Simulation summary

According to transition-state theory on PBEsol, an isolated Ni adatom at the B-type step (triangular microfacet) on Pd(111) (remark: the same calculation in r2SCAN+rVV10 missed its lab check on barriers; only a scale, as the barrier is under 3 kT) has a rate per path of hopping on the terrace (400 °C) of 2.1e+11 s⁻¹.
At the r2SCAN+rVV10//rev-vdW-DF2 level, the reaction Mo(C6H6)2* → Mo(C6H6)* + C6H6* on Si-terminated tetragonal MoSi2(112) precovered with 4.8 H per nm² (1.65 nm² cell) (remark: the same calculation in rev-vdW-DF2 missed its lab check on clean surfaces' barriers; the path may rise further; only an estimate, as no saddle converged) shows an activation barrier from the adsorbed reactant of 2.02 eV and an energy of the transition state relative to the gas-phase reactant of 0.80 eV.
According to RPBE//r2SCAN+rVV10, initially bare rutile GeO2(110), after replacing 3.7 O per nm² by S (1.07 nm² cell) (remark: a rebuilt layer, which a real surface needn't reach; sensitive to the slab's thickness) has a shift of the vacuum level from the unmodified surface (against the potential deep in the slab) of -0.10 eV.
According to r²SCAN, P6_3mc ZnO with a substitutional Bi_Zn concentration of 5.9×10²⁰ cm⁻³ (1.39% of Zn sites) (periodic array of neutral dopants, at the undoped r2SCAN lattice, no spin-orbit coupling) (remark: the same calculation in HSE06 missed its lab check) has a calculated change in the band gap on doping (between the host-like band edges) of 0.191 eV.
According to RPBE, a 6-atom Zn cluster on bare NiAl(110) (unreacted with the surface) (remark: the same calculation in r2SCAN+rVV10 missed its lab check; a larger cell may hold a lower, longer shape) has an energy of the heaped or upright form less the flat-lying form of -0.06 eV.
At the r2SCAN+rVV10//rev-vdW-DF2 level, the reaction Rh(CH2CHCH2)(CO)2* → Rh(CH2CHCH2)(CO)* + CO* on Rh(211) precovered with 7.5 CO per nm² (1.07 nm² cell) (remark: the same calculation in rev-vdW-DF2 missed its lab check on clean surfaces' barriers; the layer rearranges into a higher form than its reference, and a lower one may exist; the slab's lower magnetic state isn't used) shows an activation barrier from the adsorbed reactant of 0.47 eV.
According to HSE06, Ta_i in magnesium aluminum oxide spinel (Fd-3m) (remark: a lower state may be missing; a charge may not be stable; this method missed its lab check) has a lowest stable charge of -2 e.
At the r²SCAN level, a Ga atom (bonded to 4 O; 3.50 Å from the defect) at an O vacancy holding one H (charge -1; as H on metal; the missing O was bonded to 2 Ga and 1 Zn; nearest metals Ga at 1.7 Å, Ga at 2.0 Å, Zn at 2.2 Å, Ga at 3.6 Å and Ga at 3.6 Å) in amorphous oxide of Ga and Zn in the atomic ratio 1:1 (remark: not checked against measurements; a learned potential made the glass; metals trap two of the electrons; without the cell's charged background, about 0.2 eV higher per unit of positive charge; with the core hole its sign may differ) shows an initial-state Ga 1s binding-energy shift (relative to its element's mean in the defect-free film) of -0.30 eV and an initial-state Ga 1s binding-energy shift (relative to the same atom without the defect) of -0.11 eV.
According to r²SCAN, the Mo_Al substitutional defect at the (112) symmetric [1-10]-tilt grain boundary in θ-CuAl2 (one solute atom per 0.83 nm²) (remark: not checked against measurements; the fracture surfaces are metastable) has a Rice-Wang change in the work of separation per solute atom (negative if embrittling) (solute at its most stable site on either fracture surface) of 0.25 eV, a change in the work of separation per area (solute at its most stable site on either fracture surface) of 0.05 J/m² and a free-surface segregation energy from a substitutional site in bulk CuAl2 (negative if bound) (solute at its most stable site on either fracture surface) of -0.49 eV.
According to r²SCAN, an O atom (bonded to 3 In and 1 Zn; 3.67 Å from the defect) at an O vacancy holding one H (charge -1; as H on metal; the missing O was bonded to 3 In; nearest metals In at 1.7 Å, In at 2.0 Å, In at 2.3 Å, In at 2.9 Å and Zn at 3.4 Å) in amorphous oxide of In and Zn in the atomic ratio 5:1 (remark: not checked against measurements; a learned potential made the glass; the structure isn't a minimum in HSE06; it may ionize in a larger cell; metals trap two of the electrons, and in HSE06 such forms are almost never as stable as charge +1; without the cell's charged background, about 0.2 eV higher per unit of positive charge; with the core hole its sign may differ) has an initial-state O 1s binding-energy shift (relative to its element's mean in the defect-free film) of 0.24 eV and an initial-state O 1s binding-energy shift (relative to the same atom without the defect) of 0.20 eV.
According to ωB97M-V/C-PCM//B3LYP-D4, Si-O bond breaking by H2SO4(aq) in SiO2 modeled as a Si(OSiH3)2F-OSiH3 cluster (3 further explicit waters, etchant at 1 mol/L, its parts already together, associative path) (remark: this method missed its lab check; the change with temperature is unreliable) has a log10 of the Eyring rate per bond in s⁻¹ (80 °C, 1 mol/L of preassociated etchant) of 0.9 and a log10 of the Eyring rate per bond in s⁻¹ (160 °C, 1 mol/L of preassociated etchant) of 1.1.
According to r2SCAN on PBEsol geometries, amorphous Ir36Ta24N40 (melt-quenched) (remark: some light atoms bonded to each other; its elements have begun to separate, so it may depend on the cell's size; not fully relaxed; a learned potential made the glass) has a rough share of the projected density of states at the Fermi level (on Ir) of 76 %, a rough share of the projected density of states at the Fermi level (on Ta) of 15 % and a rough share of the projected density of states at the Fermi level (on N) of 9 %.
At the PBEsol ΔSCF on r2SCAN+rVV10 geometries level, a C atom (bonded to 2 H, C and Si) of intact adsorbed (3-aminopropyl)triethoxysilane on Ru(0001), with a quarter layer of O in hcp hollows (2×2) (coverage 0.57 per nm²) (remark: its lab check passed, but had no case like this) shows a core-level C 1s binding energy (from the Fermi level, calibrated to one measured line) of 284.82 eV.
At the r2SCAN on r2SCAN+rVV10 geometries level, an F atom (bonded to Hf, and to Co of the surface; one of 2 alike) of intact adsorbed HfF4 on bare Co(0001) (coverage 1.19 per nm²) shows a Bader charge of F (ground state) of -0.74 e, a Bader charge of F (with the core hole, counting its charge) of -0.04 e and an adsorbate's gain of Bader electrons with the core hole (which overstates the charge transfer) of 0.42.
At the DD-PBE0 on HSE06 geometries level, Sn_Hf-Ta_Hf in monoclinic hafnium dioxide (P21/c) (charge 0, spin 1/2, about C1 symmetry, nucleus: O with 2 Hf at 2.02 to 2.10 Å and 1 Sn at 2.08 Å, 2.08 Å from the atom with the most spin) (remark: this charge is never the stable one) shows an isotropic ¹⁷O hyperfine coupling a of -67.1 MHz, an axial ¹⁷O hyperfine coupling b (A∥ = a + 2b) of -9.44 MHz, a quadrupole coupling eQVzz/h of ¹⁷O of -2.96 MHz and a net spin on the atom (in its Voronoi cell) of 0.062 electrons.
According to r2SCAN on r2SCAN+rVV10 geometries, a C atom (in CO; bonded to O, and to Al of the surface) of the adsorbed product of the step CCTBA → CO* + C11H10Co2O5* (CCTBA dissociates at its Co-C bond) on bare α-Al2O3(0001) (coverage 0.73 per nm²) (remark: the product may have lower forms) has a Bader charge of C (ground state) of 1.09 e.